At the DFT (PBEsol) level, Ac₂SeTeCl₂ (space group P3̄m1, #164) (remark: doubtful) shows an average high-frequency dielectric constant of 7.622 and a n_avg (long-wavelength limit, mean over directions) of 2.761.

According to DFT (PBEsol), Tl₂NbO₃F (space group I4mm, #107) has an average high-frequency dielectric constant of 5.690 and a n_avg (long-wavelength limit, mean over directions) of 2.385.

At the DFT (PBEsol) level, Li₂HgSnS₂Se₂ (space group Fmm2, #42) (remark: doubtful) shows an average high-frequency dielectric constant of 6.809 and a n_avg (long-wavelength limit, mean over directions) of 2.609.

According to HLE16, Rb₂HgSnSe₄ (space group I4̄2m, #121) has an average high-frequency dielectric constant of 4.686 and a n_avg (long-wavelength limit, mean over directions) of 2.165.

According to DFT (PBEsol), HgZn₃S₄ (space group P3m1, #156) (+1% biaxial strain parallel to (0001)) (remark: doubtful) has an average high-frequency dielectric constant of 7.036 and a n_avg (long-wavelength limit, mean over directions) of 2.653.

According to DFT (PBEsol), InScB2N4 (space group P3m1) (remark: doubtful) has an average high-frequency dielectric constant of 7.441 and a n_avg (long-wavelength limit, mean over directions) of 2.728.

According to EV93, double perovskite Ba₂UZnO₆ (+4.5% biaxial strain parallel to (001)) has an average high-frequency dielectric constant of 4.570 and a n_avg (long-wavelength limit, mean over directions) of 2.138.

At the DFT (PBEsol) level, magnesium pyrovanadate (Mg₂V₂O₇) (space group C2/m, #12) shows an average high-frequency dielectric constant of 4.441 and a n_avg (long-wavelength limit, mean over directions) of 2.107.

According to DFT (PBEsol), MgPbSSe (space group R3m, #160) (under uniaxial strain of -1.2% in the [0001] direction) (remark: doubtful) has an average high-frequency dielectric constant of 10.15 and a n_avg (long-wavelength limit, mean over directions) of 3.187.

At the AK13 level, TlGaSSe (space group P3m1) (remark: doubtful) shows an average high-frequency dielectric constant of 7.525 and a n_avg (long-wavelength limit, mean over directions) of 2.743.

According to DFT (PBEsol), YSc₂AlN₄ (space group Cm, #8) (remark: doubtful) has an average high-frequency dielectric constant of 9.961 and a n_avg (long-wavelength limit, mean over directions) of 3.156.

According to EV93, NaBrF₆ (space group R3̄m, #166) has an average high-frequency dielectric constant of 2.278, a n_avg (long-wavelength limit, mean over directions) of 1.509 and a birefringence (ne − no) of -0.018.

According to DFT (PBEsol), Ga2SiSe (space group I-42d) (remark: doubtful) has an average high-frequency dielectric constant of 13.30 and a n_avg (long-wavelength limit, mean over directions) of 3.647.

At the DFT-LDA level, hexagonal strontium nickelate (remark: doubtful) shows an average high-frequency dielectric constant of 6.486 and a n_avg (long-wavelength limit, mean over directions) of 2.547.

According to DFT (PBEsol), Zn4SSe2Te (space group Pmm2) (at 2 GPa) (remark: doubtful: the k-mesh, or the interpolation on it, may be too coarse) has an average high-frequency dielectric constant of 7.625.

When KNbO3 (Amm2) is measured, the electronic permittivity is 4.5 (single crystal, at 1060 nm, square of refractive index at 1.06 um) and the refractive index is 2.3. When KNbO3 (orthorhombic, Amm2) is measured, the size of the birefringence is 0.1789 (single crystal, at 532 nm). According to DFT-LDA, rhombohedral potassium metaniobate (space group R3m, #160) has an average high-frequency dielectric constant of 5.536, a n_avg (long-wavelength limit, mean over directions) of 2.353 and a birefringence (ne − no) of -0.087.

At the DFT (PBEsol) level, LiLuPdGe (space group F4̄3m, #216) (remark: doubtful) shows an average high-frequency dielectric constant of 22.31 and a n_avg (long-wavelength limit, mean over directions) of 4.723.

According to DFT-LDA, KBaBi (space group F4̄3m, #216) (remark: doubtful) has an average high-frequency dielectric constant of 6.908 and a n_avg (long-wavelength limit, mean over directions) of 2.628.

At the DFT (PBEsol) level, K3AsP2 (space group C2/c) (remark: doubtful) shows an average high-frequency dielectric constant of 7.544 and a n_avg (long-wavelength limit, mean over directions) of 2.747.

At the DFT (PBEsol) level, MgHgS₂ (space group P3m1, #156) (remark: doubtful) shows an average high-frequency dielectric constant of 6.680 and a n_avg (long-wavelength limit, mean over directions) of 2.585.

According to N12, SnW₂O₈ (space group P3̄m1, #164) has an average high-frequency dielectric constant of 3.109, a n_avg (long-wavelength limit, mean over directions) of 1.763 and a birefringence (ne − no) of -0.052.

At the DFT (PBEsol) level, TlZn₂I₅ (space group C2, #5) shows an average high-frequency dielectric constant of 4.739 and a n_avg (long-wavelength limit, mean over directions) of 2.177.

At the EV93 level, KLiZnTe₂ (space group I4̄m2, #119) shows an average high-frequency dielectric constant of 5.708 and a n_avg (long-wavelength limit, mean over directions) of 2.389.

According to DFT (PBEsol), GaBr2I (space group P63/mmc) (remark: doubtful: it relaxed to a cell whose proportions differ from the given one's by over 8%) has an average high-frequency dielectric constant of 5.607 and a n_avg (long-wavelength limit, mean over directions) of 2.368.

At the HLE16 level, K₂CdSnBr₆ (space group R3, #146) shows an average high-frequency dielectric constant of 3.245 and a n_avg (long-wavelength limit, mean over directions) of 1.801.

According to DFT (PBEsol), MgBeCd2Te4 (space group P3m1) (remark: doubtful) has an average high-frequency dielectric constant of 7.479 and a n_avg (long-wavelength limit, mean over directions) of 2.735.

At the EV93 level, Ga₂CuAgO₄ (space group P6̄m2, #187) (remark: doubtful) shows an average high-frequency dielectric constant of 5.671 and a n_avg (long-wavelength limit, mean over directions) of 2.381.

At the DFT (PBEsol) level, 3R-copper indium oxide (under uniaxial strain of -1% in the [11̄00] direction) (remark: doubtful) shows an average high-frequency dielectric constant of 5.521 and a n_avg (long-wavelength limit, mean over directions) of 2.350.

At the DFT (PBEsol) level, InGa₂Al₃P₆ (space group P3m1, #156) (remark: doubtful) shows an average high-frequency dielectric constant of 9.458 and a n_avg (long-wavelength limit, mean over directions) of 3.075.

At the r2SCAN meta-GGA level, C₁₀F₄N₄S₄ (space group P2₁/c, #14) shows an average high-frequency dielectric constant of 3.479 and a n_avg (long-wavelength limit, mean over directions) of 1.865.

According to DFT (PBEsol), NaSbTe2 (space group R3m) (remark: doubtful) has an average high-frequency dielectric constant of 16.43 and a n_avg (long-wavelength limit, mean over directions) of 4.054.

Experiment gives CdS (phase not stated) a refractive index of 2.5 (average). Experiment gives CdS (wurtzite, P63mc) an electronic permittivity of 5.2 (averaged). According to DFT (PBEsol), CdS (space group P63mc) (remark: doubtful) has an average high-frequency dielectric constant of 6.376 and a n_avg (long-wavelength limit, mean over directions) of 2.525.